First-principles data

With LDA, we obtain for CH7N7O4 [Pc] (remark: doubtful) an electron effective mass of 7.37 electron masses.
Calculations on W2MoSe3STe2 [P1] (P1-ordered, unlike-pair fraction 38%) with PET-OMat-S+D3(BJ) (machine-learned potential) yield a formation energy of -0.50 eV per atom.
Calculations on a sheet of WMo2ReS8 (+2% uniaxial strain along a shortest lattice vector) with r²SCAN yield a lattice constant a of 3.306 Å, a lattice constant b of 10.97 Å, a mean distance to the nearest neighbour of 2.390 Å, a height between the outermost atoms of 3.072 Å, a shortest distance from S to its first shell of neighbours of 2.374 Å and a longest distance from S to its first shell of neighbours of 2.427 Å.
With MVS, we obtain for C11H24Cl6Ga2Te2 [P-1] (at 1 GPa) (remark: doubtful) an electron effective mass of 3.04 electron masses.
With PET-OMat-S+D3(BJ) (machine-learned potential), we obtain for SiCl3 [R-3] (at 1 GPa) a volume of 26.5 Å³ per atom.
Calculations on rammelsbergite (NiAs2) [Pnnm] (+2.25% biaxial strain in the (001) plane, other dimensions held) with optB88-vdW yield a computed band gap of 0.00 eV. In experiments on unstrained NiAs2 (β, rammelsbergite, marcasite type, Pnnm), the band gap is 0.05 eV (ceramic, thermal gap, approximate, from data at 400-500 K, resistivity vs temperature).
With PET-OMat-S (machine-learned potential), we obtain for NdNi4Cu [Cmmm] (+0.75% biaxial strain in the (001) plane) an energy relative to the unstrained cell of 1.173 meV/atom and a mean in-plane stress, positive in tension of 1.737 GPa.
With PET-OMat-S (machine-learned potential), we obtain for VSn2O6 [P42/mnm] (remark: not the ground state) a lowest optical phonon at the zone centre (negative if imaginary) of 101.8 cm⁻¹.
With HSE06+D3(BJ), we obtain for C6H6O7 [P212121] (at 1 GPa) a computed smallest direct gap of 6.252 eV and a hole mass (harmonic mean over directions) of 7.102 m_e.
With PET-MAD-S 1.6 (machine-learned potential), we obtain for CaAu4P2 [R-3m] a bulk modulus of 83 GPa.
Calculations on NaAlSe2 [I-42d] with HSE06 yield a computed band gap of 3.70 eV.
Calculations on CsCuF6 [R-3] with r²SCAN yield an elastic constant C44 of 1.37 GPa, a Poisson's ratio (Hill average) of 0.369, a longitudinal speed of sound in a polycrystal of 2.384 km/s, a transverse speed of sound in a polycrystal of 1.085 km/s and an elastic Debye temperature of 143.3 K.
With PBEsol, we obtain for TiTaNbMo6 [P312] (-0.75% biaxial strain in the (0001) plane) a computed band gap of 0.00 eV.
Calculations on Co5Si6 [Immm] with PBEsol+SOC yield a density of states within about 0.4 eV of the Fermi level of 0.530 states/eV per atom, a largest spin moment on one atom of 0.559 μB and a largest orbital moment on one atom, in size of 0.016 μB.
With PBEsol, we obtain for Ti4MoGeSi2 [Imm2] ((001) in-plane biaxial strain of +1.2%) a density of states within about 0.2 eV of the Fermi level of 0.625 states/eV per atom, an energy relative to the unstrained cell of 2.254 meV/atom and a mean in-plane stress, positive in tension of 2.047 GPa.
With r²SCAN, we obtain for YCuZnIn2 [I4mm] a volume of 20.6 Å³ per atom.